Calculated properties

KMgBO3 in P2_13 by r2SCAN meta-GGA => EST (electron) 0.30 eV, self-trapped electron level depth 2.63 eV